Relaxed structures from a DFT study of atomic Cl adsorbed on Si-terminated MnP-type RhSi(011) (axes b < a < c) precovered with 4.4 PF3 per nm²

They can include metastable forms and reference structures, such as a clean host or a free molecule. Learned potentials proposed many of the starting structures, and made any amorphous part.

A slab (ClF21P7Rh48Si48), relaxed in rev-vdW-DF2 with the first 48 atoms held:
125
Lattice="13.2151 0 0 -5.5688 11.9845 0 0 0 22.5" pbc="T T F"
Si 12.645 1.027 6
Si 5.431 1.414 6
Si 7.949 4.023 6
Si 0.735 4.41 6
Si 3.253 7.019 6
Si 9.255 7.406 6
Si -1.443 10.016 6
Si 4.559 10.403 6
Rh 10.353 0.718 6.726
Rh 1.421 2.201 6.726
Rh 5.657 3.714 6.726
Rh 9.94 5.197 6.726
Rh 0.961 6.71 6.726
Rh 5.244 8.194 6.726
Rh -3.735 9.707 6.726
Rh 0.548 11.19 6.726
Rh 3.475 0.243 6.992
Rh 7.711 1.756 6.992
Rh -1.221 3.239 6.992
Rh 3.015 4.752 6.992
Rh 7.298 6.235 6.992
Rh -1.681 7.748 6.992
Rh 2.602 9.231 6.992
Rh 6.838 10.744 6.992
Si 3.701 2.543 7.718
Si 9.702 2.93 7.718
Si -0.995 5.539 7.718
Si 5.006 5.926 7.718
Si 7.524 8.535 7.718
Si 0.31 8.922 7.718
Si 2.828 11.531 7.718
Si -4.386 11.918 7.718
Si 0.161 2.173 8.795
Si 6.162 2.559 8.795
Si 8.68 5.169 8.795
Si 1.466 5.556 8.795
Si 3.984 8.165 8.795
Si -3.23 8.552 8.795
Si -0.712 11.161 8.795
Si 5.289 11.548 8.795
Rh 6.848 0.35 9.521
Rh 11.084 1.863 9.521
Rh 2.152 3.346 9.521
Rh 6.388 4.859 9.521
Rh -2.544 6.343 9.521
Rh 1.692 7.856 9.521
Rh 5.975 9.339 9.521
Rh -3.004 10.852 9.521
Rh 4.212 1.402 9.725
Rh 8.453 2.912 9.731
Rh -0.477 4.4 9.734
Rh 3.759 5.912 9.73
Rh 8.031 7.387 9.715
Rh -0.934 8.907 9.723
Rh 3.351 10.394 9.735
Rh 7.575 11.914 9.729
Si 8.236 9.696 10.437
Si 9.161 0.676 10.522
Si 1.89 1.104 10.52
Si 4.458 3.679 10.51
Si 10.416 4.087 10.503
Si -0.223 6.669 10.487
Si 5.705 7.12 10.533
Si 1.027 10.088 10.516
Si 5.58 0.458 11.617
Si 11.707 0.756 11.65
Si 0.898 3.428 11.629
Si 7.016 3.766 11.619
Si 9.408 6.399 11.593
Si 2.34 6.758 11.615
Si -2.335 9.764 11.605
Si 4.777 9.407 11.697
Rh 3.308 0.176 12.207
Rh 7.711 1.566 12.215
Rh -1.401 3.16 12.213
Rh 3.032 4.556 12.223
Rh 7.102 6.16 12.189
Rh -1.658 7.535 12.166
Rh 2.436 9.17 12.219
Rh 6.835 10.549 12.225
Rh 8.854 8.577 12.388
Rh 0.683 1.134 12.823
Rh 5.039 2.605 12.828
Rh 9.185 4.163 12.812
Rh 0.327 5.566 12.802
Rh 4.509 7.18 12.801
Rh 4.132 11.588 12.835
Si 0.564 7.914 12.945
Rh -0.232 10.107 12.865
Si -4.143 10.864 12.949
Si 9.931 1.952 13.005
Si 2.712 2.335 13.014
Si 5.252 4.959 12.993
Si -1.998 5.35 12.969
Si 1.79 11.327 12.986
Si 6.658 8.312 13.311
P 8.67 4.585 14.937
P 3.834 7.203 14.927
P -1.042 9.875 14.939
P 0.243 0.962 15.008
P 5.356 2.123 14.972
P 0.434 5.028 14.963
P 4.097 11.362 15.068
F 2.298 7.267 15.339
Cl 7.17 8.312 15.348
F -1.472 8.437 15.437
F -0.542 3.918 15.534
F 7.212 4.75 15.537
F 9.287 5.922 15.512
F -2.343 10.617 15.456
F 4.687 0.857 15.642
F 6.801 1.921 15.584
F 12.083 1.347 15.678
F 1.755 4.521 15.664
F -5.148 11.541 15.717
F 9.436 0.754 15.818
F 2.899 10.598 15.774
F 4.244 5.998 15.865
F 4.286 8.355 15.894
F 1.204 1.764 15.977
F 4.83 3.185 16.012
F 9.241 3.619 16.049
F 0.035 6.142 16.005
F 5.276 10.837 15.964
F -0.082 10.226 16.139

A slab (ClF21P7Rh48Si48), relaxed in rev-vdW-DF2 with the first 48 atoms held:
125
Lattice="13.2151 0 0 -5.5688 11.9845 0 0 0 22.5" pbc="T T F"
Si 12.645 1.027 6
Si 5.431 1.414 6
Si 7.949 4.023 6
Si 0.735 4.41 6
Si 3.253 7.019 6
Si 9.255 7.406 6
Si -1.443 10.016 6
Si 4.559 10.403 6
Rh 10.353 0.718 6.726
Rh 1.421 2.201 6.726
Rh 5.657 3.714 6.726
Rh 9.94 5.197 6.726
Rh 0.961 6.71 6.726
Rh 5.244 8.194 6.726
Rh -3.735 9.707 6.726
Rh 0.548 11.19 6.726
Rh 3.475 0.243 6.992
Rh 7.711 1.756 6.992
Rh -1.221 3.239 6.992
Rh 3.015 4.752 6.992
Rh 7.298 6.235 6.992
Rh -1.681 7.748 6.992
Rh 2.602 9.231 6.992
Rh 6.838 10.744 6.992
Si 3.701 2.543 7.718
Si 9.702 2.93 7.718
Si -0.995 5.539 7.718
Si 5.006 5.926 7.718
Si 7.524 8.535 7.718
Si 0.31 8.922 7.718
Si 2.828 11.531 7.718
Si -4.386 11.918 7.718
Si 0.161 2.173 8.795
Si 6.162 2.559 8.795
Si 8.68 5.169 8.795
Si 1.466 5.556 8.795
Si 3.984 8.165 8.795
Si -3.23 8.552 8.795
Si -0.712 11.161 8.795
Si 5.289 11.548 8.795
Rh 6.848 0.35 9.521
Rh 11.084 1.863 9.521
Rh 2.152 3.346 9.521
Rh 6.388 4.859 9.521
Rh -2.544 6.343 9.521
Rh 1.692 7.856 9.521
Rh 5.975 9.339 9.521
Rh -3.004 10.852 9.521
Rh 4.212 1.402 9.725
Rh 8.453 2.912 9.731
Rh -0.478 4.4 9.733
Rh 3.758 5.911 9.729
Rh 8.031 7.387 9.715
Rh -0.934 8.907 9.724
Rh 3.351 10.394 9.735
Rh 7.575 11.914 9.729
Si 8.236 9.695 10.437
Si 9.161 0.676 10.521
Si 1.89 1.104 10.519
Si 4.458 3.678 10.51
Si 10.416 4.087 10.503
Si -0.223 6.669 10.488
Si 5.704 7.12 10.533
Si 1.027 10.088 10.516
Si 5.58 0.459 11.617
Si 11.707 0.755 11.649
Si 0.897 3.428 11.629
Si 7.014 3.766 11.619
Si 9.408 6.399 11.593
Si 2.341 6.759 11.615
Si -2.335 9.764 11.605
Si 4.777 9.405 11.697
Rh 3.308 0.175 12.205
Rh 7.712 1.566 12.214
Rh -1.401 3.159 12.213
Rh 3.032 4.557 12.222
Rh 7.103 6.16 12.188
Rh -1.659 7.535 12.167
Rh 2.436 9.17 12.22
Rh 6.835 10.548 12.225
Rh 8.854 8.577 12.388
Rh 0.683 1.133 12.823
Rh 5.037 2.604 12.828
Rh 9.184 4.161 12.811
Rh 0.326 5.566 12.802
Rh 4.51 7.179 12.803
Rh 4.131 11.586 12.835
Si 0.564 7.914 12.946
Rh -0.231 10.108 12.865
Si -4.142 10.864 12.948
Si 9.931 1.95 13.005
Si 2.71 2.335 13.01
Si 5.252 4.958 12.993
Si -1.999 5.35 12.971
Si 1.79 11.328 12.985
Si 6.659 8.31 13.312
P 8.666 4.567 14.936
P 3.837 7.195 14.93
P -1.034 9.881 14.942
P 0.239 0.957 15.007
P 5.333 2.117 14.976
P 0.437 5.02 14.96
P 4.097 11.351 15.065
F 2.301 7.261 15.341
Cl 7.175 8.304 15.348
F -2.357 10.588 15.448
F -0.54 3.908 15.527
F 7.205 4.719 15.533
F 9.274 5.902 15.524
F -1.418 8.437 15.461
F 4.611 0.876 15.638
F 6.765 1.864 15.597
F 12.076 1.339 15.675
F 1.759 4.507 15.655
F -5.155 11.533 15.711
F 9.429 0.737 15.824
F 2.903 10.576 15.767
F 4.244 5.984 15.861
F 4.294 8.34 15.904
F 1.197 1.754 15.981
F 4.837 3.196 16.013
F 9.236 3.594 16.041
F 0.043 6.127 16.011
F 5.278 10.825 15.958
F -0.085 10.278 16.135

A slab (ClF21P7Rh48Si48), relaxed in rev-vdW-DF2 with the first 48 atoms held:
125
Lattice="13.2151 0 0 -5.5688 11.9845 0 0 0 22.5" pbc="T T F"
Si 12.645 1.027 6
Si 5.431 1.414 6
Si 7.949 4.023 6
Si 0.735 4.41 6
Si 3.253 7.019 6
Si 9.255 7.406 6
Si -1.443 10.016 6
Si 4.559 10.403 6
Rh 10.353 0.718 6.726
Rh 1.421 2.201 6.726
Rh 5.657 3.714 6.726
Rh 9.94 5.197 6.726
Rh 0.961 6.71 6.726
Rh 5.244 8.194 6.726
Rh -3.735 9.707 6.726
Rh 0.548 11.19 6.726
Rh 3.475 0.243 6.992
Rh 7.711 1.756 6.992
Rh -1.221 3.239 6.992
Rh 3.015 4.752 6.992
Rh 7.298 6.235 6.992
Rh -1.681 7.748 6.992
Rh 2.602 9.231 6.992
Rh 6.838 10.744 6.992
Si 3.701 2.543 7.718
Si 9.702 2.93 7.718
Si -0.995 5.539 7.718
Si 5.006 5.926 7.718
Si 7.524 8.535 7.718
Si 0.31 8.922 7.718
Si 2.828 11.531 7.718
Si -4.386 11.918 7.718
Si 0.161 2.173 8.795
Si 6.162 2.559 8.795
Si 8.68 5.169 8.795
Si 1.466 5.556 8.795
Si 3.984 8.165 8.795
Si -3.23 8.552 8.795
Si -0.712 11.161 8.795
Si 5.289 11.548 8.795
Rh 6.848 0.35 9.521
Rh 11.084 1.863 9.521
Rh 2.152 3.346 9.521
Rh 6.388 4.859 9.521
Rh -2.544 6.343 9.521
Rh 1.692 7.856 9.521
Rh 5.975 9.339 9.521
Rh -3.004 10.852 9.521
Rh 4.211 1.403 9.73
Rh 8.451 2.91 9.73
Rh -0.478 4.399 9.732
Rh 3.756 5.909 9.732
Rh 8.029 7.386 9.714
Rh -0.932 8.91 9.725
Rh 3.353 10.396 9.735
Rh 7.575 11.916 9.729
Si 8.235 9.697 10.435
Si 9.16 0.679 10.525
Si 1.891 1.103 10.521
Si 4.459 3.68 10.514
Si 10.413 4.084 10.501
Si -0.218 6.668 10.489
Si 5.701 7.119 10.539
Si 1.032 10.085 10.502
Si 5.577 0.46 11.607
Si 11.697 0.756 11.647
Si 0.901 3.434 11.629
Si 7.021 3.771 11.623
Si 9.406 6.405 11.59
Si 2.346 6.756 11.624
Si -2.352 9.76 11.597
Si 4.776 9.401 11.7
Rh 3.299 0.168 12.22
Rh 7.715 1.577 12.224
Rh -1.399 3.159 12.21
Rh 3.037 4.553 12.237
Rh 7.102 6.161 12.19
Rh -1.651 7.538 12.163
Rh 2.437 9.164 12.214
Rh 6.831 10.552 12.22
Rh 8.849 8.578 12.385
Rh 0.675 1.139 12.812
Rh 5.041 2.586 12.829
Rh 9.193 4.176 12.821
Rh 0.331 5.57 12.809
Rh 4.517 7.178 12.826
Rh -0.232 10.109 12.821
Rh 4.13 11.587 12.834
Si -1.988 5.349 12.933
Si 9.927 1.957 13.022
Si 2.707 2.334 13.017
Si 5.259 4.947 13.001
Si 0.564 7.917 12.959
Si -4.152 10.866 12.962
Si 1.793 11.325 12.952
Si 6.658 8.319 13.314
P 5.423 1.99 14.936
P -1.055 9.965 14.896
P 0.188 1.017 14.987
P 8.771 4.689 14.957
P 0.35 5.106 14.992
P 3.86 7.128 14.96
P 4.073 11.29 15.055
Cl 7.242 8.373 15.332
F -2.049 8.794 15.266
F 6.023 0.585 15.384
F 2.334 7.272 15.379
F 9.676 5.879 15.492
F 11.988 1.366 15.603
F -0.675 4.049 15.584
F 7.411 5.211 15.561
F -1.894 11.13 15.565
F 2.935 10.4 15.71
F -5.162 11.629 15.747
F 6.401 2.86 15.811
F 1.623 4.619 15.785
F 4.19 5.833 15.816
F 9.296 0.631 15.851
F 4.198 2.011 15.938
F -0.075 6.297 15.941
F 5.274 10.813 15.949
F 1.073 1.893 15.958
F 4.4 8.174 16.001
F 9.137 3.646 16.085
F -0.019 9.749 16.065

A slab (ClF21P7Rh48Si48), relaxed in rev-vdW-DF2 with the first 48 atoms held:
125
Lattice="13.2151 0 0 -5.5688 11.9845 0 0 0 22.5" pbc="T T F"
Si 12.645 1.027 6
Si 5.431 1.414 6
Si 7.949 4.023 6
Si 0.735 4.41 6
Si 3.253 7.019 6
Si 9.255 7.406 6
Si -1.443 10.016 6
Si 4.559 10.403 6
Rh 10.353 0.718 6.726
Rh 1.421 2.201 6.726
Rh 5.657 3.714 6.726
Rh 9.94 5.197 6.726
Rh 0.961 6.71 6.726
Rh 5.244 8.194 6.726
Rh -3.735 9.707 6.726
Rh 0.548 11.19 6.726
Rh 3.475 0.243 6.992
Rh 7.711 1.756 6.992
Rh -1.221 3.239 6.992
Rh 3.015 4.752 6.992
Rh 7.298 6.235 6.992
Rh -1.681 7.748 6.992
Rh 2.602 9.231 6.992
Rh 6.838 10.744 6.992
Si 3.701 2.543 7.718
Si 9.702 2.93 7.718
Si -0.995 5.539 7.718
Si 5.006 5.926 7.718
Si 7.524 8.535 7.718
Si 0.31 8.922 7.718
Si 2.828 11.531 7.718
Si -4.386 11.918 7.718
Si 0.161 2.173 8.795
Si 6.162 2.559 8.795
Si 8.68 5.169 8.795
Si 1.466 5.556 8.795
Si 3.984 8.165 8.795
Si -3.23 8.552 8.795
Si -0.712 11.161 8.795
Si 5.289 11.548 8.795
Rh 6.848 0.35 9.521
Rh 11.084 1.863 9.521
Rh 2.152 3.346 9.521
Rh 6.388 4.859 9.521
Rh -2.544 6.343 9.521
Rh 1.692 7.856 9.521
Rh 5.975 9.339 9.521
Rh -3.004 10.852 9.521
Rh 4.211 1.402 9.724
Rh 8.453 2.914 9.732
Rh -0.478 4.399 9.733
Rh 3.755 5.907 9.723
Rh 8.028 7.386 9.713
Rh -0.934 8.908 9.724
Rh 3.352 10.396 9.737
Rh 7.576 11.915 9.726
Si 8.24 9.695 10.433
Si 9.16 0.68 10.517
Si 1.888 1.108 10.521
Si 4.46 3.679 10.508
Si 10.418 4.086 10.501
Si -0.219 6.669 10.494
Si 5.696 7.118 10.546
Si 1.027 10.087 10.515
Si 5.575 0.464 11.616
Si 11.707 0.757 11.646
Si 0.898 3.441 11.633
Si 7.014 3.768 11.619
Si 9.406 6.406 11.588
Si 2.363 6.766 11.626
Si -2.338 9.772 11.607
Si 4.776 9.394 11.695
Rh 3.303 0.185 12.207
Rh 7.711 1.565 12.215
Rh -1.399 3.158 12.219
Rh 3.037 4.563 12.214
Rh 7.107 6.166 12.186
Rh -1.66 7.54 12.164
Rh 2.437 9.167 12.217
Rh 6.834 10.549 12.21
Rh 8.858 8.585 12.385
Rh 0.678 1.143 12.83
Rh 5.035 2.607 12.831
Rh 9.184 4.156 12.801
Rh 0.324 5.576 12.819
Rh 4.128 11.575 12.814
Si -2.004 5.351 12.946
Rh 4.534 7.186 12.863
Si 0.567 7.915 12.945
Rh -0.235 10.108 12.866
Si 9.931 1.941 13.011
Si 2.706 2.347 13.021
Si 5.259 4.962 12.992
Si -4.148 10.877 12.956
Si 1.782 11.328 12.974
Si 6.671 8.323 13.321
P 8.662 4.525 14.932
P -1.032 9.863 14.944
P 0.194 1.014 15.003
P 5.335 2.112 14.975
P 0.314 5.103 15.004
P 3.834 7.071 14.982
P 4.115 11.199 15.017
Cl 7.362 8.357 15.307
F -2.381 10.528 15.444
F 7.198 4.702 15.518
F 3.192 5.705 15.468
F 2.712 8.045 15.532
F -1.367 8.404 15.468
F 4.6 0.883 15.644
F 6.768 1.843 15.594
F 9.295 5.824 15.567
F 7.29 11.652 15.628
F -0.809 1.994 15.726
F 1.178 3.967 15.684
F -1.08 4.715 15.666
F 2.697 11.008 15.715
F 4.855 10.032 15.772
F 10.156 0.411 15.934
F 1.422 1.188 15.983
F 4.857 3.204 16.012
F 9.188 3.497 16.012
F 0.634 6.274 16.011
F -0.105 10.291 16.142
F 4.827 7.211 16.192

A slab (ClF21P7Rh48Si48), relaxed in rev-vdW-DF2 with the first 48 atoms held:
125
Lattice="13.2151 0 0 -5.5688 11.9845 0 0 0 22.5" pbc="T T F"
Si 12.645 1.027 6
Si 5.431 1.414 6
Si 7.949 4.023 6
Si 0.735 4.41 6
Si 3.253 7.019 6
Si 9.255 7.406 6
Si -1.443 10.016 6
Si 4.559 10.403 6
Rh 10.353 0.718 6.726
Rh 1.421 2.201 6.726
Rh 5.657 3.714 6.726
Rh 9.94 5.197 6.726
Rh 0.961 6.71 6.726
Rh 5.244 8.194 6.726
Rh -3.735 9.707 6.726
Rh 0.548 11.19 6.726
Rh 3.475 0.243 6.992
Rh 7.711 1.756 6.992
Rh -1.221 3.239 6.992
Rh 3.015 4.752 6.992
Rh 7.298 6.235 6.992
Rh -1.681 7.748 6.992
Rh 2.602 9.231 6.992
Rh 6.838 10.744 6.992
Si 3.701 2.543 7.718
Si 9.702 2.93 7.718
Si -0.995 5.539 7.718
Si 5.006 5.926 7.718
Si 7.524 8.535 7.718
Si 0.31 8.922 7.718
Si 2.828 11.531 7.718
Si -4.386 11.918 7.718
Si 0.161 2.173 8.795
Si 6.162 2.559 8.795
Si 8.68 5.169 8.795
Si 1.466 5.556 8.795
Si 3.984 8.165 8.795
Si -3.23 8.552 8.795
Si -0.712 11.161 8.795
Si 5.289 11.548 8.795
Rh 6.848 0.35 9.521
Rh 11.084 1.863 9.521
Rh 2.152 3.346 9.521
Rh 6.388 4.859 9.521
Rh -2.544 6.343 9.521
Rh 1.692 7.856 9.521
Rh 5.975 9.339 9.521
Rh -3.004 10.852 9.521
Rh 4.212 1.402 9.725
Rh 8.453 2.912 9.731
Rh -0.477 4.4 9.734
Rh 3.758 5.911 9.729
Rh 8.031 7.387 9.715
Rh -0.934 8.907 9.724
Rh 3.351 10.394 9.735
Rh 7.575 11.914 9.729
Si 8.236 9.696 10.437
Si 9.161 0.676 10.522
Si 1.89 1.104 10.519
Si 4.458 3.678 10.51
Si 10.416 4.087 10.503
Si -0.223 6.669 10.487
Si 5.705 7.12 10.533
Si 1.027 10.088 10.516
Si 5.58 0.458 11.617
Si 11.708 0.756 11.649
Si 0.897 3.428 11.629
Si 7.015 3.766 11.619
Si 9.408 6.399 11.593
Si 2.341 6.758 11.615
Si -2.335 9.764 11.605
Si 4.777 9.406 11.697
Rh 3.308 0.176 12.205
Rh 7.711 1.566 12.214
Rh -1.401 3.16 12.213
Rh 3.032 4.557 12.222
Rh 7.102 6.16 12.188
Rh -1.658 7.535 12.167
Rh 2.436 9.17 12.219
Rh 6.835 10.549 12.224
Rh 8.854 8.577 12.388
Rh 0.683 1.134 12.823
Rh 5.038 2.605 12.828
Rh 9.184 4.163 12.812
Rh 0.326 5.566 12.801
Rh 4.509 7.18 12.802
Rh 4.132 11.587 12.835
Si 0.564 7.915 12.946
Rh -0.231 10.108 12.865
Si -4.142 10.864 12.948
Si 9.931 1.951 13.005
Si 2.711 2.335 13.012
Si 5.252 4.959 12.993
Si -1.998 5.351 12.97
Si 1.79 11.328 12.986
Si 6.659 8.311 13.311
P 8.668 4.577 14.937
P 3.835 7.202 14.928
P -1.038 9.879 14.94
P 0.244 0.96 15.008
P 5.345 2.122 14.974
P 0.437 5.025 14.961
P 4.098 11.361 15.067
F 2.3 7.265 15.339
Cl 7.172 8.31 15.348
F -1.447 8.438 15.448
F -0.539 3.913 15.53
F 7.209 4.735 15.535
F 9.28 5.914 15.517
F -2.35 10.605 15.451
F 4.651 0.868 15.642
F 6.785 1.896 15.591
F 12.083 1.344 15.679
F 1.758 4.516 15.659
F -5.149 11.537 15.715
F 9.435 0.751 15.818
F 2.9 10.595 15.773
F 4.246 5.997 15.866
F 4.288 8.354 15.895
F 1.204 1.759 15.978
F 4.833 3.193 16.012
F 9.239 3.609 16.046
F 0.038 6.135 16.007
F 5.277 10.835 15.963
F -0.084 10.252 16.137

A slab (F21P7Rh48Si48), relaxed in rev-vdW-DF2 with the first 48 atoms held:
124
Lattice="13.2151 0 0 -5.5688 11.9845 0 0 0 22.5" pbc="T T F"
Si 12.645 1.027 6
Si 5.431 1.414 6
Si 7.949 4.023 6
Si 0.735 4.41 6
Si 3.253 7.019 6
Si 9.255 7.406 6
Si -1.443 10.016 6
Si 4.559 10.403 6
Rh 10.353 0.718 6.726
Rh 1.421 2.201 6.726
Rh 5.657 3.714 6.726
Rh 9.94 5.197 6.726
Rh 0.961 6.71 6.726
Rh 5.244 8.194 6.726
Rh -3.735 9.707 6.726
Rh 0.548 11.19 6.726
Rh 3.475 0.243 6.992
Rh 7.711 1.756 6.992
Rh -1.221 3.239 6.992
Rh 3.015 4.752 6.992
Rh 7.298 6.235 6.992
Rh -1.681 7.748 6.992
Rh 2.602 9.231 6.992
Rh 6.838 10.744 6.992
Si 3.701 2.543 7.718
Si 9.702 2.93 7.718
Si -0.995 5.539 7.718
Si 5.006 5.926 7.718
Si 7.524 8.535 7.718
Si 0.31 8.922 7.718
Si 2.828 11.531 7.718
Si -4.386 11.918 7.718
Si 0.161 2.173 8.795
Si 6.162 2.559 8.795
Si 8.68 5.169 8.795
Si 1.466 5.556 8.795
Si 3.984 8.165 8.795
Si -3.23 8.552 8.795
Si -0.712 11.161 8.795
Si 5.289 11.548 8.795
Rh 6.848 0.35 9.521
Rh 11.084 1.863 9.521
Rh 2.152 3.346 9.521
Rh 6.388 4.859 9.521
Rh -2.544 6.343 9.521
Rh 1.692 7.856 9.521
Rh 5.975 9.339 9.521
Rh -3.004 10.852 9.521
Rh 4.212 1.405 9.733
Rh 8.451 2.905 9.726
Rh -0.481 4.398 9.735
Rh 3.758 5.912 9.736
Rh 8.035 7.395 9.722
Rh -0.934 8.907 9.725
Rh 3.345 10.392 9.731
Rh 7.572 11.907 9.739
Si 9.163 0.68 10.531
Si 1.889 1.103 10.524
Si 4.456 3.678 10.506
Si 10.408 4.087 10.519
Si -0.22 6.67 10.5
Si 5.716 7.102 10.514
Si 8.245 9.697 10.464
Si 1.024 10.088 10.509
Si 5.59 0.457 11.609
Si 11.698 0.789 11.649
Si 0.9 3.446 11.631
Si 7.05 3.772 11.614
Si 9.427 6.439 11.605
Si 2.33 6.761 11.625
Si 4.736 9.457 11.645
Si -2.351 9.766 11.598
Rh 3.305 0.176 12.225
Rh 7.73 1.586 12.235
Rh -1.393 3.179 12.237
Rh 3.033 4.553 12.233
Rh 7.13 6.167 12.221
Rh -1.639 7.559 12.183
Rh 2.432 9.178 12.219
Rh 6.828 10.579 12.279
Rh 8.844 8.607 12.467
Rh 0.674 1.15 12.823
Rh 5.043 2.579 12.813
Rh 0.349 5.591 12.834
Rh 4.5 7.148 12.787
Rh -0.222 10.134 12.836
Rh 4.145 11.606 12.85
Rh 9.205 4.204 12.853
Si 5.264 4.924 12.947
Si 2.71 2.341 13.015
Si -1.971 5.368 12.954
Si 0.568 7.939 12.984
Si 6.571 8.338 13.016
Si -4.124 10.891 12.981
Si 1.809 11.34 12.981
Si 9.927 1.98 13.054
P 5.451 2.046 14.929
P -1.011 10.018 14.922
P 0.22 1.078 15.003
P 8.789 4.768 14.98
P 0.423 5.189 15.022
P 4.065 7.065 14.975
P 4.21 11.184 15.039
F -2.002 8.855 15.329
F 6.097 0.678 15.425
F 9.751 5.925 15.5
F 12.025 1.421 15.636
F 7.458 5.399 15.558
F 2.666 7.406 15.629
F -1.834 11.196 15.59
F -0.608 4.187 15.691
F 3.199 10.156 15.695
F 6.407 2.988 15.758
F 1.714 4.703 15.786
F 4.332 5.708 15.757
F 5.509 10.717 15.801
F -5.089 11.714 15.796
F 1.105 1.994 15.94
F 4.237 2.07 15.944
F 0.079 6.432 15.939
F 4.967 7.972 15.907
F 9.409 0.429 15.964
F 9.083 3.741 16.144
F 0.046 9.817 16.077
